[r²SCAN+rVV10] O dangling bond (backed by one Si) near the interface of SiO2 on the polar faces of 4H-SiC, 3.3 Å into the amorphous SiO2 from interface 1, the Si face, (0001), of 4H-SiC against SiO2, total charge 0, reaction: O-H + H′2 → O-H′ + HH′ (remark: one path at one site in one model; the same calculation in HSE06 missed its lab check): activation energy of the forward reaction = 3.08 eV, barrier height for the reverse reaction = 3.12 eV, ΔE = E_final − E_initial = -0.05 eV
[DFT-r2SCAN] O vacancy near the interface of SiO2 on Si0.75Ge0.25(001) at the in-plane lattice constant of Si, 0.1 Å into the amorphous SiO2 from interface 1, total charge 0, reaction: Si-Si + H2 → Si-H + H-Si (remark: one path at one site in one model; not checked against measurements): activation energy of the forward reaction = 2.16 eV, barrier height for the reverse reaction = 2.69 eV, ΔE = E_final − E_initial = -0.53 eV
[r²SCAN+rVV10] near-interface dangling-bond defect on a Si atom bonded to three other Si atoms, in HfO2/SiO2 on (001) silicon, 0.6 Å into the Si from interface 4, the lower (001) face of Si against SiO2, total charge 0, reaction: Si• + H2O → Si-OH + H (remark: one path at one site in one model; the released atom ends up bonded, not free; not checked against measurements): activation energy of the forward reaction = 1.13 eV, barrier height for the reverse reaction = 0.87 eV, ΔE = E_final − E_initial = 0.26 eV
[HISS] O vacancy near the amorphous HfO2/amorphous InGaZn4O7 interface, 5.5 Å into the amorphous HfO2 from interface 2, total charge +1, reaction: H in the O vacancy → the vacancy + H on a nearby anion (remark: one path at one site in one model; may include a change elsewhere in the stack; not checked against measurements): activation energy of the forward reaction = 2.78 eV
[HISS] trivalent Si center back-bonded to two Si atoms and one O atom near the Si(001)/SiO2 interface, 1.2 Å into the Si from interface 1, total charge 0, reaction: Si-H → H in one of that atom's back bonds (remark: one path at one site in one model; the same calculation in HSE06 missed its lab check): activation energy of the forward reaction = 2.29 eV, barrier height for the reverse reaction = 0.17 eV, ΔE = E_final − E_initial = 2.12 eV
[HISS] near-interface regular oxygen atom, a-SiO2 on a-InGaZnO4, 5.6 Å into the amorphous SiO2 from interface 1, total charge +1, reaction: O-H → H on another O, sought towards the channel's middle (remark: one path at one site in one model; not checked against measurements): activation energy of the forward reaction = 0.48 eV
[DFT-r2SCAN] N vacancy near the interface of Si3N4 on polar GaN surfaces, 1.4 Å into the amorphous Si3N4 from interface 2, the N face, (000-1), of GaN against Si3N4, total charge +1, reaction: the N vacancy + H2 → 2 H on its cations (remark: one path at one site in one model; the bonds that change differ from those named; the reactants have a lower arrangement; not checked against measurements): activation energy of the forward reaction = 0.69 eV, ΔE = E_final − E_initial = -0.45 eV
[HISS] near-interface N vacancy in Si3N4/Si(001), 3.7 Å into the amorphous Si3N4 from interface 1, total charge +1, reaction: the N vacancy + H2 → 2 H on its cations (remark: one path at one site in one model; a route with other bond changes is lower; not checked against measurements): activation energy of the forward reaction = 1.69 eV, barrier height for the reverse reaction = 2.88 eV
[DFT-r2SCAN] near-interface regular oxygen atom, a-HfO2 on a-In3GaZn2O8, 0.5 Å into the amorphous In3GaZn2O8 from interface 1, total charge +1, reaction: O-H → H on another O, sought towards the channel's middle (remark: one path at one site in one model; the reactants have a lower arrangement; not checked against measurements): activation energy of the forward reaction = 0.15 eV, ΔE = E_final − E_initial = -0.46 eV